DFT results

| Crystal | Symmetry | System | Theory | Remark | Result |
|---|---|---|---|---|---|
| TaCoSr$_2$O$_6$ | Fm$\bar{3}$m | native oxygen interstitial (O$_{i}$) | r²SCAN with HSE06 band edges | further charges may be stable | number of unpaired electrons per defect of charge 0 0.00; number of unpaired electrons per defect of charge -1 1; number of unpaired electrons per defect of charge -2 0.00 |
| GaLa$_3$O$_6$ | Cmc2$_1$ | lanthanum on the gallium site (La$_{Ga}$) | r²SCAN with HSE06 band edges | - | number of unpaired electrons per defect of charge +1 1; number of unpaired electrons per defect of charge 0 0.00; number of unpaired electrons per defect of charge -2 0.00; number of unpaired electrons per defect of charge -4 0.00 |
| ReNa$_3$Rb$_2$O$_6$ | C2/m | oxygen vacancy defect (v$_{O}$), 4i site at (0.3, 0, 0.67) | r²SCAN with HSE06 band edges | further charges may be stable | number of unpaired electrons per defect of charge +2 0.00; number of unpaired electrons per defect of charge +1 1 |
| zincblende cadmium sulfide | - | phosphorus substituting for sulfur (P$_{S}$) | r²SCAN with HSE06 band edges | - | number of unpaired electrons per defect of charge +2 1; number of unpaired electrons per defect of charge +1 0.00; number of unpaired electrons per defect of charge 0 1; number of unpaired electrons per defect of charge -1 0.00 |
| silicon carbide | P3m1 | vanadium substituting for silicon, Wyckoff position 1b at (1/3, 2/3, 0.6) | r²SCAN with HSE06 band edges | - | number of unpaired electrons per defect of charge +1 0.00; number of unpaired electrons per defect of charge 0 1; number of unpaired electrons per defect of charge -1 2 |
| ordered In$_{0.75}$Al$_{0.25}$Sb | I$\bar{4}$2m | native antimony interstitial (Sb$_{i}$) | r²SCAN+rVV10 with HSE06 band edges | - | number of unpaired electrons per defect of charge +1 0.00; number of unpaired electrons per defect of charge 0 1; number of unpaired electrons per defect of charge -1 0.00 |
| wurtzite magnesium telluride | - | nickel substituting for magnesium (Ni$_{Mg}$) | r²SCAN+rVV10 with HSE06 band edges | - | number of unpaired electrons per defect of charge +1 3; number of unpaired electrons per defect of charge 0 2; number of unpaired electrons per defect of charge -1 1 |
| La2Zr2O7 | C2/m | Mn on Zr's site | r²SCAN with HSE06 band edges | - | number of unpaired electrons per defect of charge +3 0.00; number of unpaired electrons per defect of charge +2 1; number of unpaired electrons per defect of charge +1 2; number of unpaired electrons per defect of charge 0 3; number of unpaired electrons per defect of charge -1 4; number of unpaired electrons per defect of charge -2 5 |